First-principles data

Crystal  System  Theory  Remark  Ga 2p3/2 binding energy shift relative to the substrate peak [eV]
amorphous InGaZnO$_4$ surface at a coverage of 6.9 OH per nm²  surface Ga atom (bonded to 5 O; 4.4 Å below the adsorbate-free surface's top heavy atom) beside intact adsorbed TiCl4, coverage = 0.86/nm2  HSE06 ΔSCF on r2SCAN+rVV10 geometries  its lab check passed, but had no case like this; one small patch, and a learned potential made the glass; the surface is metastable, as it has a lower form; a bond of the surface opens  0.44